{"compound": "CuRh6Ti5", "space_group": "Immm", "method": "r²SCAN", "average Ti Bader charge [e]": 1.50, "average Rh Bader charge [e]": -1.23, "average Cu Bader charge [e]": -0.11}
{"compound": "Au2Ga2Mg3", "space_group": "Cmmm", "method": "r²SCAN", "average Mg Bader charge [e]": 1.59, "average Au Bader charge [e]": -1.72, "average Ga Bader charge [e]": -0.66}
{"compound": "Cu3As4O6F6", "space_group": "I23", "method": "r2SCAN+U", "average Cu Bader charge [e]": 1.43, "average As Bader charge [e]": 1.93, "average O Bader charge [e]": -1.23, "average F Bader charge [e]": -0.77}
{"compound": "LiIO3", "space_group": "Pna21", "method": "r²SCAN", "average Li Bader charge [e]": 0.91, "average I Bader charge [e]": 2.69, "average O Bader charge [e]": -1.20}